Compound & Symmetry & Case & Method & Remark & Result & experiment \\
\hline
rock-salt CdS & - & - & optB88-vdW & - & theoretical electronic gap between occupied and empty levels 0.157 eV & - \\
TaSiC2(11-20) slab & R3m & 8.0 Å thick & r²SCAN & - & work function 4.15 eV & - \\
InGaSb2 & P3m1 & (11-20) surface, 4.5 Å film & PBE & - & valence band maximum below the vacuum level 4.89 eV & - \\
Nb2GeS & Imm2 & - & PBEsol & doubtful & mean density of states in a window of roughly ±0.2 eV centred on EF 0.198 states/eV per atom & - \\
AlGaBN3 & Pm & - & r²SCAN & - & mixing enthalpy with respect to P3m1 AlB2N3 and P3m1 AlGa2N3 99.61 meV/atom & - \\
HoBi(001) slab & Fm-3m & 6.3 Å thick & PBEsol & - & work function 4.58 eV & - \\
ordered Zr0.5Ti0.5N(001) slab & Pmmn & 12.4 Å thick & PBE & doubtful: it includes the strain energy of another functional's geometry & γ_surf 2.75 J m-2 & - \\
In2S3 & R-3c & - & PBE+D3 & - & theoretical smallest valence-to-conduction band gap at the same k-point 0.388 eV & In2S3 (β, I41/amd): smallest direct gap = 2.03 eV (300 K, optical) \\
MgGeN2 & P3m1 & Ga on the Ge site (Ga_{Ge}), 1 out of 9 & PBEsol & doubtful: the moment doesn't fit the electron count, so bands are partly filled on this k-mesh & net spin magnetisation per cell 0.850 μB; highest spin moment of any atom 0.217 μB & - \\
ordered AlP0.5As0.5 & Cm & - & r²SCAN & - & mean interatomic distance between aluminum and its 4 nearest neighbouring atoms 2.414 Å & - \\
PtNiGe2 & - & (010)-oriented film, film thickness ~11 Å, plane indexed on the ordered lattice & PBEsol & - & work function 4.60 eV & - \\
BaCuZnAs2 & I-4m2 & Ni on the Zn site (Ni_{Zn}), 20% Ni doping & PBE & - & mean density of states in a window of roughly ±0.4 eV centred on EF 0.412 states/eV per atom & - \\
InAlO3 & R3m & - & PBE+D3 & doubtful & harmonic mean of the directional hole effective masses 1.513 m0 & - \\
NiGe & - & (100) film, about 8 Å thick, with Si for the outermost Ge & LDA & - & mean nearest-neighbour distance 2.281 Å; thickness between the outermost atoms 6.697 Å; distance from a substituted site to the nearest host atom in the film 2.258 Å & - \\
Ru3Co & C2/m & - & MACE-MPA-0 (machine-learned potential) & - & volume 13.1 Å3/atom & - \\
Mn3O4 & I4_1/amd & neutral Mn-site vacancy (V_{Mn}) (site 2 of 2), 28-atom supercell & PBEsol & - & mean radial shift ⟨Δr⟩ of the defect's first neighbours (negative if inward) 0.190 Å; maximum host-atom displacement Δr_max 0.425 Å & - \\
ordered Cd0.4Zn0.6S0.8Se0.2 & R3m & - & PET-OMat-S (machine-learned potential) & - & bulk modulus B0 58 GPa & - \\
PdPtPb8 & C222 & - & SevenNet-0 (machine-learned potential) & - & volume 29.1 Å3/atom & - \\
ordered HgS0.5Se0.5 & P3m1 & neutral Se-site vacancy (V_{Se}), (0001)-oriented, in-plane biaxial strain of -3%, supercell size 36 atoms & PBE & - & mean radial shift ⟨Δr⟩ of the defect's first neighbours (negative if inward) -0.322 Å; maximum host-atom displacement Δr_max 0.733 Å & - \\
K2PbP3 & R-3m & - & PET-OMat-S (machine-learned potential) & - & volume 24.5 Å3/atom & - \\
ScGaBi2O6 & R3 & - & PBE & - & modulus of rigidity (Hill average) 41.91 GPa; VRH Young's modulus 110.0 GPa; maximum phonon frequency at Γ (simulation cell) 634.7 cm⁻¹; mixing enthalpy with respect to R3c ScBiO3 and R3c GaBiO3 -0.438 meV/atom; Poisson's ratio (Voigt–Reuss–Hill average) 0.312; longitudinal acoustic velocity (polycrystalline average) 4.434 km s⁻¹ & - \\
ordered Si0.25Ge0.75O2 & P1 & - & PBEsol & - & mean high-frequency relative permittivity 2.315; orientationally averaged refractive index in the long-wavelength limit 1.522 & - \\
WP(11-20) slab & P-6m2 & 6.4 Å thick & PW91 & - & mean density of states in a window of roughly ±0.2 eV centred on EF 0.593 states/eV per atom & - \\
HfNiGeSi(100) slab & Pmn2_1 & 5.8 Å thick & PBEsol & - & work function 4.30 eV & - \\